Simulation summary

Compound & Case & Method & Remark & Result \\
\hline
In on As's site near the interface of HfO2 on In-terminated InAs(001) & 1.1 Å into the InAs from interface 2, the lower cation-terminated (001) face of InAs against HfO2, at a site bonded to 4 In & HISS & one site in one model; a metastable level in HSE06; includes a wider rearrangement of the stack; its depth differs with its charge; the same calculation in HSE06 missed its lab check & ε(+1/0) − E$_{VBM}$, InAs 0.34 eV \\
As vacancy in the interfacial region between Al$_{2}$O$_{3}$ and the In-terminated InAs(001) substrate & 5.1 Å into the InAs from interface 1, the upper cation-terminated (001) face of InAs against Al2O3, at a site bonded to 4 In & TASK & one site in one model; one charge is only metastable; the same calculation in HSE06 missed its lab check & ε(-1/-2) − E$_{VBM}$, InAs 1.17 eV \\